Simulation summary

zinc-blende SiGe, Ag-for-Si substitution, an ordered alloy, charge 0, spin 1/2, about Cs symmetry, nucleus: Si with 4 Ge at 2.36 to 2.40 Å, 4.78 Å from the atom with the most spin
functional: DD-PBE0 on HSE06 geometries
remark: not the lowest state that a search found; not HSE06's ground state; may be spin-contaminated; sensitive to the k-mesh; rough, as it's sensitive to the k-mesh; the isotropic part lacks core polarization
isotropic ²⁹Si hyperfine coupling a: 11.1 MHz
axial ²⁹Si hyperfine coupling b (A∥ = a + 2b): 2.57 MHz

c-silicon, complex formed by a substitutional Au atom and a substitutional Te atom, charge 0, spin 1/2, about Cs symmetry, nucleus: Si with 4 Si at 2.36 to 2.37 Å, 3.81 Å from the atom with the most spin, mean of 2 alike
functional: HSE06 hybrid DFT
remark: the isotropic part lacks core polarization
isotropic ²⁹Si hyperfine coupling a: -22.2 MHz
axial ²⁹Si hyperfine coupling b (A∥ = a + 2b): -3.93 MHz

4H-SiC in P63mc, As on Si's site next to B on C's site, 4H polytype, charge +1, spin 1/2, on the quasi-cubic site of C and the quasi-cubic site of Si, about C1 symmetry, nucleus: Si with 4 C at 1.88 to 1.91 Å, 4.77 Å from the atom with the most spin
functional: PBEsol on HSE06 geometries
remark: probably depends on the cell's size; rough, as it's sensitive to the k-mesh; the isotropic part lacks core polarization
isotropic ²⁹Si hyperfine coupling a: 4.93 MHz
axial ²⁹Si hyperfine coupling b (A∥ = a + 2b): -2.65 MHz

beta-silicon nitride, Os-for-Si substitution, charge +1, spin 1/2, about Cs symmetry, nucleus: Si with 4 N at 1.71 to 1.73 Å, 3.02 Å from the atom with the most spin, mean of 2 alike
functional: HSE06 hybrid DFT
remark: the isotropic part lacks core polarization
isotropic ²⁹Si hyperfine coupling a: 4.43 MHz
axial ²⁹Si hyperfine coupling b (A∥ = a + 2b): -0.60 MHz

low quartz (silica), complex formed by a Zr-for-Si substitution and the O self-interstitial, charge +1, spin 1/2, about C1 symmetry, nucleus: Si with 4 O at 1.59 to 1.71 Å, 2.52 Å from the atom with the most spin
functional: HSE06 hybrid DFT
remark: the isotropic part lacks core polarization
isotropic ²⁹Si hyperfine coupling a: 7.76 MHz
axial ²⁹Si hyperfine coupling b (A∥ = a + 2b): -1.49 MHz

hexagonal germanium dioxide, complex formed by a F-for-O substitution and a Si-for-Ge substitution, charge 0, spin 1/2, about C1 symmetry, nucleus: Si with 1 F at 1.60 Å and 3 O at 1.60 to 1.62 Å, part of the defect, 3.58 Å from the atom with the most spin
functional: DD-PBE0 on HSE06 geometries
remark: this charge is never the stable one; the isotropic part lacks core polarization
isotropic ²⁹Si hyperfine coupling a: -2.37 MHz
axial ²⁹Si hyperfine coupling b (A∥ = a + 2b): -0.43 MHz

Si2N2O in Cmc21, C on N's site next to C on N's site, charge 0, spin 1, about C1 symmetry, nucleus: Si with 1 O at 1.62 Å, 2 N at 1.72 to 1.73 Å and 1 C at 1.80 Å, 4.15 Å from the atom with the most spin
functional: PBEsol on HSE06 geometries
remark: the isotropic part lacks core polarization
isotropic ²⁹Si hyperfine coupling a: 14.8 MHz
axial ²⁹Si hyperfine coupling b (A∥ = a + 2b): -0.57 MHz